Relaxed structures from a DFT study of interstitial O near the interface of SiO2 on Si0.5Ge0.5(001) strained to Si

They can include metastable forms and reference structures, such as a clean host or a free molecule. Learned potentials proposed many of the starting structures, and made any amorphous part.

A periodic cell (Ge44H6O70Si89, charge -2), relaxed in r2SCAN:
209
Lattice="10.8886 0 0 0 10.8886 0 0.5626 0.159 30.5215" pbc="T T T"
O 2.868 8.16 0.112
O 8.39 2.67 0.237
Si 1.695 7.098 0.602
Si 3.928 9.318 0.644
Si 1.328 1.25 0.743
Si 4.399 4.157 0.667
Si 7.288 1.561 0.779
Si 7.505 7.358 0.775
Si 9.124 9.114 0.751
Si 9.452 3.781 0.855
Si 2.79 5.398 1.873
Ge 5.619 8.233 1.945
Si 8.317 5.49 1.993
Ge 0.135 8.247 1.958
Si 2.81 10.867 2.016
Ge 5.731 2.812 2.066
Si 8.271 10.819 2.117
Ge 0.103 2.633 2.194
Ge 4.205 6.761 3.311
Ge 4.224 1.384 3.363
Si 1.543 4.075 3.4
Ge 9.721 6.791 3.422
Si 1.496 9.541 3.439
Si 7.045 4.158 3.482
Si 6.887 9.545 3.483
Ge 9.611 1.256 3.57
Si 2.879 8.165 4.739
Si 2.895 2.761 4.784
Ge 0.177 5.381 4.848
Ge 5.569 5.421 4.831
Si 8.314 8.191 4.773
Si 8.323 2.762 4.859
Ge 0.149 10.792 4.93
Ge 5.539 10.879 4.869
Ge 1.57 1.363 6.219
Ge 6.982 1.37 6.248
Si 4.208 4.061 6.233
Ge 1.59 6.79 6.214
Ge 7.007 6.811 6.212
Si 4.164 9.485 6.214
Si 9.676 4.044 6.257
Si 9.619 9.457 6.267
Ge 0.176 2.726 7.649
Ge 5.594 2.747 7.645
Si 2.883 5.386 7.631
Si 8.305 5.374 7.597
Ge 0.161 8.146 7.626
Ge 5.601 8.196 7.608
Si 2.848 10.817 7.614
Si 8.298 10.829 7.63
Ge 4.192 1.318 9.005
Ge 9.65 1.32 9.041
Si 1.57 4.046 9.046
Si 7.011 4.055 9.037
Ge 9.654 6.733 9.01
Ge 4.234 6.778 9.031
Si 1.53 9.493 9.035
Si 6.971 9.512 9.043
Si 2.9 2.706 10.432
Si 8.324 2.72 10.447
Ge 11.047 5.343 10.434
Ge 5.628 5.372 10.444
Si 8.317 8.135 10.376
Si 2.893 8.179 10.416
Ge 5.569 10.844 10.43
Ge 11.04 10.805 10.456
Ge 1.59 1.303 11.844
Si 4.247 4.019 11.836
Ge 1.6 6.727 11.79
Ge 7.038 6.76 11.848
Si 9.622 9.435 11.795
Si 4.189 9.525 11.843
Ge 6.948 1.35 11.851
Si 9.691 4.008 11.866
Ge 11.048 8.098 13.132
Si 2.929 5.345 13.214
Ge 5.606 8.188 13.175
Si 8.231 10.733 13.156
Ge 5.585 2.742 13.335
Ge 11.098 2.678 13.253
Si 8.369 5.352 13.26
Si 2.893 10.836 13.318
Ge 9.622 1.176 14.478
Si 1.645 4.015 14.646
Ge 9.762 6.723 14.64
Ge 4.27 6.787 14.592
Si 1.487 9.399 14.56
Si 7.035 4.086 14.709
Si 6.945 9.453 14.661
Ge 4.211 1.347 14.817
Si 8.377 2.588 15.924
Si 8.405 8.143 15.946
Si 10.931 10.651 15.86
Si 2.822 8.096 15.953
Ge 11.181 5.349 16.06
Ge 5.812 5.632 16.072
Si 3.059 2.941 16.238
Ge 5.645 10.816 16.162
O 1.04 0.843 16.595
Si 10.065 3.59 17.175
Si 3.945 9.584 17.317
Si 9.437 9.665 17.349
Si 7.341 1.097 17.405
Si 4.273 4.547 17.385
Si 1.867 6.522 17.409
Ge 7.283 6.86 17.603
Si 0.777 1.989 17.702
O 2.284 2.611 17.712
H 2.981 10.565 17.884
O 8.439 10.863 17.912
O 3.104 5.579 17.951
O 6.622 8.368 18.387
H 9.607 4.003 18.516
O 6.849 1.953 18.717
O 5.095 3.972 18.686
O 1.152 7.156 18.742
O 9.974 8.843 18.679
Si 5.232 8.807 19.04
O 11.187 1.25 19.068
Si 6.353 3.304 19.445
Si 10.67 7.606 19.465
O 7.604 4.335 19.64
O 9.693 6.303 19.589
Si 8.103 5.897 19.706
O 5.51 10.17 19.904
O 4.758 7.659 20.124
Si 10.883 1.278 20.642
O 5.817 2.91 20.912
O 11.056 8.163 20.944
O 9.291 1.214 21.012
O 0.628 2.643 21.216
O 7.777 6.358 21.254
O 0.662 10.818 21.264
O 3.228 3.069 21.535
Si 5.5 10.49 21.476
Si 4.581 7.687 21.729
O 4.479 0.801 21.799
Si 4.645 2.402 21.886
Si 10.903 9.466 21.884
O 6.988 10.936 21.906
O 1.541 5.019 21.967
Si 8.554 0.285 22.131
Si 1.742 3.398 22.098
O 3.049 7.289 22.064
O 9.318 9.742 22.138
O 4.973 9.172 22.267
O 5.536 6.631 22.492
Si 7.061 6.144 22.69
Si 2.314 6.108 22.882
O 7.082 4.588 23.17
O 0.755 9.203 23.289
O 5.131 2.76 23.385
O 8.721 1.004 23.567
O 1.513 2.859 23.604
O 3.452 5.271 23.672
O 7.734 7.025 23.877
O 1.326 6.74 23.985
Si 6.241 3.624 24.172
H 2.01 3.248 24.332
Si 0.665 8.126 24.485
O 10.025 7.818 24.826
Si 8.084 1.251 25.023
O 7.196 2.609 24.989
O 5.432 4.565 25.217
Si 3.938 5.179 25.201
Si 8.585 7.267 25.234
O 7.177 10.846 25.44
O 1.398 8.704 25.782
O 2.827 4.189 25.855
O 3.969 6.645 25.863
O 9.327 1.476 26.029
O 8.731 5.857 26.032
O 7.936 8.404 26.193
O 5.423 8.871 26.225
Si 6.867 9.597 26.443
H 2.849 10.675 26.399
O 0.777 2.709 26.664
Si 4.526 7.714 26.949
Si 2.156 9.512 26.962
Si 2.054 3.582 27.144
Si 10.169 2.27 27.156
O 9.373 3.651 27.478
Si 8.974 5.227 27.511
O 3.251 8.475 27.596
O 3.113 2.633 27.902
O 5.271 4.183 27.932
O 6.916 10.209 27.941
O 5.402 6.865 28.021
O 1.619 4.821 28.068
O 1.081 10.016 28.054
O 10.185 6.066 28.213
O 5.385 1.476 28.251
O 7.591 5.376 28.322
O 10.347 1.228 28.383
Si 4.578 2.843 28.556
Si 6.01 5.476 28.613
Si 6.159 0.265 29.024
Si 0.587 5.558 29.075
Si 11.013 10.808 29.098
O 9.91 9.779 29.687
O 1.415 6.745 29.784
O 5.097 10.238 29.831
H 7.756 7.277 29.867
O 7.248 0.963 29.975
O 4.465 3.136 30.137
O 10.922 4.471 30.117
O 5.745 5.408 30.209
H 2.473 2.31 30.272
O 0.957 0.376 30.39

A periodic cell (Ge44H6O70Si89), relaxed in r2SCAN:
209
Lattice="10.8886 0 0 0 10.8886 0 0.5626 0.159 30.5215" pbc="T T T"
O 2.85 8.126 0.144
O 8.373 2.642 0.258
Si 4.39 4.123 0.645
Si 1.677 7.05 0.59
Si 3.91 9.299 0.635
Si 1.283 1.25 0.697
Si 9.13 9.097 0.735
Si 7.27 1.528 0.781
Si 9.444 3.754 0.846
Si 7.492 7.337 0.751
Si 2.788 5.369 1.879
Ge 5.61 8.213 1.942
Si 8.308 5.482 1.986
Ge 0.127 8.214 1.956
Si 2.771 10.86 1.991
Ge 5.713 2.784 2.067
Si 8.27 10.802 2.125
Ge 0.087 2.612 2.203
Ge 4.2 6.744 3.308
Ge 4.196 1.366 3.356
Si 1.525 4.064 3.41
Ge 9.703 6.777 3.429
Si 1.476 9.532 3.431
Si 7.024 4.146 3.475
Si 6.869 9.532 3.489
Ge 9.607 1.24 3.576
Si 2.872 8.16 4.74
Si 2.884 2.748 4.801
Ge 5.559 5.419 4.833
Si 8.3 8.176 4.803
Si 8.318 2.751 4.864
Ge 0.167 5.387 4.859
Ge 0.142 10.788 4.938
Ge 5.519 10.882 4.873
Ge 1.546 1.364 6.234
Ge 6.958 1.381 6.25
Si 4.201 4.071 6.242
Ge 1.571 6.808 6.221
Ge 6.971 6.804 6.232
Si 4.148 9.49 6.224
Si 9.663 4.052 6.266
Si 9.61 9.469 6.282
Si 2.883 5.419 7.646
Si 8.304 5.394 7.63
Ge 5.572 8.193 7.64
Si 2.838 10.837 7.638
Si 8.291 10.857 7.648
Ge 0.162 2.731 7.674
Ge 5.59 2.761 7.665
Ge 0.154 8.161 7.652
Ge 4.192 1.338 9.017
Si 1.566 4.073 9.046
Ge 9.658 6.753 9.038
Si 6.952 9.528 9.045
Ge 9.638 1.338 9.079
Si 6.991 4.083 9.073
Ge 4.207 6.8 9.093
Si 1.509 9.52 9.068
Si 2.906 2.74 10.437
Ge 11.065 5.38 10.446
Si 8.309 8.164 10.393
Ge 5.56 10.86 10.441
Si 8.312 2.746 10.489
Ge 5.622 5.406 10.499
Si 2.853 8.212 10.485
Ge 11.026 10.839 10.504
Si 9.588 9.469 11.835
Ge 1.593 1.363 11.853
Ge 6.918 1.362 11.867
Si 4.232 4.048 11.881
Si 9.703 4.067 11.869
Ge 1.534 6.779 11.875
Ge 7.031 6.82 11.885
Si 4.18 9.579 11.887
Ge 10.958 8.135 13.247
Ge 5.587 8.229 13.223
Si 8.213 10.788 13.201
Ge 11.099 2.727 13.258
Si 2.941 5.421 13.259
Si 8.411 5.427 13.273
Ge 5.552 2.719 13.368
Si 2.877 10.913 13.352
Ge 9.657 1.22 14.481
Si 7.105 4.045 14.613
Si 1.607 4.101 14.644
Si 1.52 9.425 14.568
Ge 4.243 6.874 14.667
Si 6.871 9.548 14.714
Ge 9.65 6.799 14.828
Ge 4.179 1.385 14.93
Si 8.47 2.669 15.92
Ge 5.93 5.585 15.938
Si 10.977 10.702 15.85
Si 3.027 8.451 16.037
Ge 0.352 5.435 16.133
Si 8.178 8.238 16.139
Si 2.987 3.058 16.27
Ge 5.645 10.877 16.306
O 1.057 0.908 16.606
Si 10.104 3.67 17.238
Si 4.392 4.595 17.302
Si 1.936 6.836 17.314
Si 7.405 1.216 17.392
Si 9.444 9.751 17.363
Si 0.78 2.03 17.742
O 2.263 2.718 17.747
Ge 6.863 6.999 17.752
O 8.486 10.971 17.925
O 3.529 6.039 17.979
Si 4.274 10.063 18.112
H 3.027 10.848 18.137
O 5.111 4.022 18.645
H 9.581 4.055 18.561
O 6.95 2.099 18.687
O 1.159 7.204 18.708
Si 4.684 7.168 18.724
O 10.052 8.969 18.673
O 3.921 8.574 18.79
O 0.352 1.237 19.079
Si 6.386 3.397 19.442
Si 10.678 7.685 19.441
O 5.245 10.629 19.355
O 9.6 6.455 19.474
O 7.582 4.483 19.625
Si 8.026 6.052 19.715
O 4.881 6.68 20.256
Si 10.918 1.286 20.656
O 5.834 2.959 20.879
O 11.076 8.173 20.932
Si 5.471 10.528 20.946
O 9.321 1.242 20.959
O 0.66 2.662 21.201
O 7.752 6.465 21.275
O 0.675 10.825 21.295
O 7.03 10.794 21.284
O 3.259 3.016 21.531
O 5.021 9.074 21.496
Si 4.665 7.518 21.649
O 4.596 0.765 21.709
Si 8.462 0.242 21.915
Si 4.694 2.37 21.855
O 1.616 5.027 21.928
Si 10.882 9.473 21.883
O 9.29 9.741 22.05
Si 1.784 3.401 22.087
O 3.117 7.308 22.071
Si 7.137 6.233 22.764
O 5.642 6.858 22.75
Si 2.359 6.119 22.868
O 7.083 4.658 23.181
O 5.189 2.742 23.346
O 0.659 9.194 23.315
O 8.347 0.928 23.372
O 1.524 2.884 23.592
O 3.49 5.277 23.664
O 7.981 7.051 23.873
O 1.359 6.756 23.954
Si 6.261 3.64 24.154
H 2.029 3.255 24.324
Si 0.739 8.135 24.523
Si 8.02 1.226 24.92
O 7.214 2.632 24.982
O 10.181 7.786 25.101
O 5.435 4.539 25.22
Si 3.947 5.158 25.202
Si 8.687 7.266 25.311
O 7.152 10.848 25.474
O 1.616 8.775 25.699
O 9.379 1.448 25.789
O 2.831 4.154 25.834
O 3.962 6.604 25.904
O 8.698 5.827 26.066
O 7.97 8.409 26.21
O 5.443 8.826 26.218
Si 6.875 9.575 26.449
O 0.789 2.65 26.611
H 2.951 10.721 26.584
Si 10.159 2.19 27.004
Si 4.556 7.676 26.961
Si 2.241 9.506 26.997
Si 2.054 3.527 27.108
O 9.362 3.556 27.395
Si 8.966 5.131 27.503
O 3.303 8.442 27.648
O 3.107 2.582 27.886
O 5.248 4.155 27.931
O 5.461 6.831 28.019
O 1.077 9.912 28.049
O 6.908 10.163 27.961
O 1.62 4.751 28.057
O 10.283 1.107 28.213
O 10.172 5.966 28.225
O 5.392 1.45 28.257
O 7.605 5.256 28.362
Si 4.566 2.808 28.541
Si 6.023 5.426 28.606
Si 6.149 0.23 29.021
Si 10.988 10.765 29.018
Si 0.592 5.484 29.061
O 9.9 9.755 29.682
O 1.409 6.68 29.783
H 7.754 7.256 29.843
O 5.074 10.216 29.833
O 7.232 0.908 30.001
O 4.453 3.1 30.131
O 10.948 4.406 30.13
O 5.74 5.376 30.21
O 0.911 0.433 30.295
H 2.458 2.355 30.293

A periodic cell (Ge44H6O70Si89), relaxed in r2SCAN:
209
Lattice="10.8886 0 0 0 10.8886 0 0.5626 0.159 30.5215" pbc="T T T"
O 2.882 8.15 0.143
O 8.391 2.657 0.243
Si 4.411 4.121 0.633
Si 1.717 7.07 0.593
Si 3.956 9.31 0.625
Si 1.336 1.217 0.698
Si 7.51 7.335 0.748
Si 9.154 9.082 0.739
Si 7.3 1.525 0.753
Si 9.464 3.761 0.843
Si 2.812 5.374 1.866
Ge 5.633 8.213 1.937
Ge 5.735 2.778 2.045
Si 8.321 5.482 1.983
Ge 0.15 8.214 1.958
Si 2.831 10.872 1.998
Si 8.29 10.803 2.107
Ge 0.111 2.599 2.174
Ge 4.208 6.753 3.298
Ge 4.224 1.382 3.358
Si 1.532 4.067 3.384
Ge 9.713 6.783 3.42
Si 1.493 9.549 3.416
Si 7.025 4.153 3.461
Si 6.882 9.545 3.474
Ge 9.616 1.248 3.557
Si 2.872 8.168 4.725
Si 2.887 2.76 4.781
Si 8.319 2.757 4.844
Ge 0.168 5.384 4.838
Ge 5.556 5.426 4.82
Si 8.305 8.185 4.784
Ge 0.145 10.797 4.921
Ge 5.532 10.888 4.862
Ge 1.539 1.382 6.211
Ge 6.954 1.395 6.235
Si 4.187 4.085 6.226
Si 9.655 4.065 6.245
Ge 1.56 6.815 6.196
Ge 6.965 6.824 6.21
Si 4.142 9.507 6.201
Si 9.604 9.482 6.263
Ge 5.573 2.772 7.644
Si 2.858 5.426 7.626
Si 8.288 5.407 7.604
Ge 5.558 8.211 7.614
Ge 11.027 8.165 7.626
Si 2.825 10.852 7.609
Si 8.278 10.868 7.629
Ge 0.147 2.744 7.651
Ge 4.157 1.363 8.994
Ge 9.616 1.357 9.05
Si 1.528 4.092 9.034
Si 6.967 4.101 9.044
Ge 4.185 6.814 9.047
Ge 9.631 6.77 9.013
Si 1.492 9.533 9.029
Si 6.92 9.557 9.026
Si 2.864 2.755 10.42
Ge 11.011 5.39 10.437
Si 2.833 8.218 10.436
Si 8.267 8.177 10.358
Ge 5.525 10.901 10.426
Si 8.285 2.765 10.457
Ge 5.583 5.423 10.457
Ge 11.003 10.851 10.455
Ge 1.532 1.378 11.828
Si 4.192 4.079 11.846
Ge 1.507 6.797 11.827
Ge 6.983 6.831 11.844
Si 9.546 9.501 11.774
Si 4.143 9.587 11.838
Ge 6.877 1.422 11.851
Si 9.637 4.081 11.87
Si 8.176 10.82 13.142
Ge 11.039 2.739 13.247
Si 2.879 5.423 13.226
Ge 10.893 8.136 13.16
Ge 5.564 8.261 13.174
Si 8.312 5.436 13.268
Si 2.835 10.915 13.295
Ge 5.528 2.809 13.362
Ge 9.545 1.272 14.471
Si 1.378 9.485 14.48
Si 1.567 4.088 14.629
Ge 4.237 6.867 14.584
Si 6.984 4.177 14.727
Ge 9.61 6.802 14.743
Si 6.887 9.556 14.651
Ge 4.147 1.403 14.818
Si 2.721 8.197 15.844
Si 10.881 10.759 15.828
Si 8.34 2.691 15.949
Ge 11.112 5.413 16.058
Ge 5.778 5.74 16.107
Si 8.243 8.269 16.069
Si 2.995 3.016 16.205
Ge 5.6 10.88 16.178
O 0.984 0.985 16.503
Si 10.038 3.663 17.228
Si 3.758 9.757 17.195
Si 4.201 4.629 17.347
Si 1.81 6.629 17.347
Si 7.285 1.197 17.407
Si 9.412 9.788 17.36
H 2.864 10.854 17.615
Si 0.753 2.054 17.698
O 2.257 2.683 17.69
Ge 6.936 7.198 17.761
O 3.045 5.683 17.874
O 8.389 10.968 17.903
O 4.028 8.858 18.548
O 4.981 4.008 18.637
H 9.6 4.077 18.57
O 6.769 2.037 18.709
O 1.074 7.243 18.659
O 9.961 8.992 18.689
O 11.199 1.227 19.02
Si 5.465 8.438 19.143
Si 6.296 3.436 19.377
O 7.526 4.501 19.402
Si 10.623 7.7 19.425
O 9.58 6.447 19.484
Si 8 6.045 19.668
O 6.065 9.803 19.834
O 5.161 7.363 20.33
Si 10.955 1.276 20.616
O 5.855 3.144 20.888
O 11.076 8.167 20.906
O 9.372 1.24 21.017
O 0.723 2.651 21.125
O 0.726 10.812 21.239
O 4.694 0.794 21.291
O 7.736 6.303 21.265
Si 5.713 10.431 21.297
O 3.293 2.963 21.565
Si 4.758 2.348 21.759
O 1.671 5.014 21.885
Si 4.758 7.661 21.872
Si 10.954 9.463 21.863
O 7.082 10.998 21.915
Si 8.652 0.302 22.137
Si 1.811 3.387 22.059
O 3.203 7.277 22.085
O 9.37 9.74 22.097
O 5.039 9.234 22.169
Si 2.416 6.085 22.845
Si 7.167 6.101 22.774
O 5.683 6.749 22.826
O 7.101 4.534 23.205
O 5.287 2.522 23.282
O 0.778 9.171 23.27
O 8.848 0.966 23.59
O 1.475 2.889 23.557
O 3.522 5.207 23.637
O 1.414 6.723 23.934
O 8.049 6.924 23.85
Si 6.28 3.48 24.135
H 1.948 3.263 24.309
Si 0.792 8.11 24.483
Si 8.16 1.178 25.029
O 7.261 2.523 24.989
O 10.212 7.787 25.022
O 5.402 4.341 25.19
Si 3.977 5.088 25.173
Si 8.748 7.203 25.279
O 7.261 10.759 25.416
O 1.635 8.744 25.687
O 2.801 4.172 25.826
O 4.079 6.541 25.858
O 9.369 1.4 26.076
O 8.81 5.78 26.066
O 8 8.32 26.192
O 5.487 8.799 26.195
Si 6.934 9.519 26.418
H 2.995 10.679 26.565
O 0.817 2.651 26.667
Si 4.605 7.638 26.928
Si 2.276 9.47 26.978
Si 2.089 3.533 27.126
Si 10.222 2.204 27.177
O 9.434 3.58 27.537
Si 9.037 5.156 27.54
O 3.334 8.385 27.601
O 3.176 2.59 27.853
O 5.337 4.144 27.93
O 6.954 10.147 27.92
O 5.494 6.824 28.02
O 1.122 9.895 28.039
O 1.675 4.746 28.1
O 5.444 1.442 28.244
O 10.239 6.016 28.236
O 10.432 1.164 28.407
O 7.663 5.313 28.371
Si 4.627 2.806 28.526
Si 6.077 5.431 28.611
Si 6.204 0.213 28.989
Si 0.643 5.509 29.076
Si 11.08 10.719 29.077
O 9.949 9.721 29.684
O 1.462 6.71 29.781
H 7.761 7.276 29.839
O 5.13 10.207 29.814
O 7.291 0.894 29.966
O 4.47 3.104 30.113
O 10.975 4.447 30.148
H 2.437 2.295 30.217
O 5.78 5.372 30.211
O 1.032 0.262 30.385

A periodic cell (Ge44H6O70Si89, charge +1, net moment 1 μB), relaxed in r2SCAN:
209
Lattice="10.8886 0 0 0 10.8886 0 0.5626 0.159 30.5215" pbc="T T T"
O 2.856 8.137 0.149
O 8.379 2.651 0.262
Si 4.398 4.132 0.644
Si 1.683 7.061 0.59
Si 3.917 9.308 0.636
Si 1.293 1.249 0.704
Si 9.13 9.098 0.739
Si 7.278 1.534 0.778
Si 9.45 3.766 0.844
Si 7.494 7.34 0.751
Si 2.796 5.379 1.876
Ge 5.616 8.22 1.94
Si 8.311 5.488 1.986
Ge 0.131 8.221 1.957
Si 2.783 10.867 1.997
Ge 5.72 2.79 2.063
Si 8.276 10.808 2.123
Ge 0.1 2.627 2.196
Ge 4.207 6.751 3.303
Ge 4.205 1.374 3.354
Si 1.534 4.074 3.406
Ge 9.708 6.782 3.426
Si 1.482 9.538 3.428
Si 7.028 4.151 3.472
Si 6.875 9.539 3.486
Ge 9.618 1.249 3.565
Si 2.878 8.165 4.734
Si 2.891 2.755 4.794
Ge 5.562 5.424 4.825
Si 8.305 8.181 4.796
Si 8.325 2.755 4.855
Ge 0.171 5.392 4.854
Ge 0.146 10.795 4.931
Ge 5.525 10.887 4.868
Ge 1.552 1.369 6.224
Ge 6.965 1.385 6.24
Si 4.206 4.077 6.234
Ge 1.577 6.812 6.211
Ge 6.976 6.808 6.222
Si 4.152 9.495 6.217
Si 9.668 4.056 6.257
Si 9.615 9.475 6.272
Si 2.886 5.423 7.634
Si 8.306 5.396 7.619
Ge 0.159 8.165 7.638
Ge 5.577 8.196 7.628
Si 2.84 10.839 7.626
Si 8.295 10.861 7.638
Ge 0.166 2.733 7.663
Ge 5.597 2.765 7.653
Ge 4.197 1.339 9
Si 1.568 4.077 9.031
Ge 9.664 6.756 9.02
Si 6.958 9.529 9.032
Ge 9.64 1.342 9.068
Si 6.995 4.084 9.062
Ge 4.211 6.804 9.077
Si 1.509 9.524 9.055
Si 2.906 2.737 10.412
Ge 11.062 5.378 10.43
Si 8.315 8.163 10.374
Ge 5.567 10.865 10.427
Si 8.315 2.748 10.478
Ge 5.622 5.407 10.482
Si 2.856 8.215 10.466
Ge 11.025 10.839 10.491
Ge 1.588 1.37 11.833
Si 9.581 9.474 11.822
Ge 6.924 1.362 11.858
Si 4.236 4.038 11.852
Si 9.704 4.069 11.859
Ge 1.536 6.779 11.852
Ge 7.042 6.816 11.861
Si 4.182 9.583 11.864
Ge 11.093 2.722 13.247
Si 2.923 5.39 13.22
Ge 10.941 8.114 13.221
Ge 5.607 8.242 13.186
Si 8.215 10.79 13.201
Ge 5.557 2.724 13.35
Si 8.411 5.426 13.263
Si 2.896 10.938 13.323
Ge 9.66 1.22 14.485
Si 1.474 9.488 14.501
Si 7.111 4.039 14.602
Si 1.601 4.091 14.637
Ge 4.316 6.798 14.582
Si 6.872 9.538 14.706
Ge 9.642 6.8 14.827
Ge 4.174 1.411 14.913
Si 2.834 8.185 15.809
Si 8.454 2.655 15.919
Si 10.965 10.707 15.871
Ge 5.946 5.561 15.952
Ge 0.314 5.393 16.124
Si 8.176 8.237 16.139
Si 2.976 3.062 16.271
Ge 5.62 10.879 16.267
O 1.082 0.873 16.634
Si 10.092 3.632 17.253
Si 4.381 4.595 17.304
Si 7.377 1.21 17.384
Si 1.891 6.737 17.351
Si 9.428 9.749 17.375
O 2.257 2.719 17.749
Ge 6.867 6.998 17.749
Si 0.784 2.008 17.756
O 8.456 10.967 17.919
O 3.507 6.063 17.953
Si 4.404 10.196 18.217
H 3.192 0.139 18.33
O 3.885 8.643 18.475
H 9.593 4.031 18.58
Si 4.669 7.24 18.642
O 6.883 2.091 18.666
O 5.084 4.049 18.662
O 1.149 7.21 18.717
O 10.038 8.97 18.683
O 11.232 1.224 19.089
Si 6.365 3.403 19.439
O 5.436 10.498 19.443
O 9.588 6.452 19.464
Si 10.66 7.686 19.456
O 7.579 4.474 19.587
Si 8.017 6.042 19.716
O 4.801 6.844 20.193
Si 10.922 1.259 20.673
O 5.832 2.983 20.883
O 11.067 8.159 20.941
O 9.324 1.192 20.977
Si 5.511 10.506 21.064
O 0.66 2.635 21.214
O 7.731 6.444 21.269
O 0.699 10.799 21.288
O 3.255 3.034 21.533
O 7.044 10.751 21.469
O 4.941 9.099 21.606
O 4.584 0.788 21.662
Si 4.601 7.531 21.666
Si 4.689 2.39 21.859
Si 10.924 9.455 21.913
Si 8.511 0.224 22.008
O 1.576 5.002 21.963
Si 1.775 3.38 22.111
O 3.062 7.28 22.077
O 9.339 9.725 22.134
O 5.598 6.802 22.695
Si 7.102 6.207 22.759
Si 2.327 6.091 22.901
O 7.071 4.634 23.172
O 0.76 9.169 23.31
O 8.444 0.957 23.435
O 5.194 2.719 23.352
O 1.54 2.834 23.607
O 3.482 5.261 23.669
O 7.904 7.044 23.878
O 1.343 6.721 24.001
Si 6.258 3.626 24.167
H 2.027 3.214 24.348
Si 0.731 8.12 24.535
Si 8.036 1.231 24.97
O 7.212 2.628 25
O 10.125 7.825 25.003
O 5.43 4.535 25.219
Si 3.942 5.155 25.21
Si 8.659 7.27 25.294
O 7.153 10.843 25.473
O 2.828 4.152 25.84
O 1.556 8.736 25.754
O 9.369 1.448 25.867
O 3.964 6.607 25.898
O 8.725 5.835 26.052
O 7.955 8.4 26.216
O 5.433 8.834 26.22
Si 6.868 9.575 26.454
H 2.928 10.701 26.543
O 0.79 2.657 26.634
Si 4.549 7.681 26.964
Si 2.226 9.502 27.01
Si 10.166 2.208 27.057
Si 2.057 3.533 27.123
O 9.372 3.581 27.426
Si 8.977 5.157 27.503
O 3.297 8.444 27.653
O 3.115 2.59 27.894
O 5.26 4.162 27.934
O 5.452 6.838 28.024
O 6.909 10.167 27.963
O 1.629 4.765 28.065
O 1.09 9.94 28.077
O 10.184 5.995 28.221
O 10.301 1.139 28.276
O 5.401 1.46 28.259
O 7.61 5.293 28.349
Si 4.575 2.817 28.546
Si 6.028 5.438 28.606
Si 6.155 0.238 29.022
Si 0.597 5.504 29.06
Si 10.992 10.773 29.051
O 9.897 9.752 29.686
O 1.415 6.697 29.786
H 7.755 7.262 29.844
O 5.078 10.228 29.836
O 7.241 0.913 30.001
O 4.454 3.109 30.136
O 10.946 4.426 30.128
O 5.754 5.382 30.212
H 2.456 2.325 30.264
O 0.899 0.405 30.354
